DFT results

Q: What does r²SCAN give for Li7 Pt2 in No. 164?
A: The density is 5.75 g/cm³, the energy relative to competing phases is 14 meV/atom, the atomization energy per atom is 2.87 eV atom⁻¹ and the density of states at the Fermi level is 0.21 per eV per atom.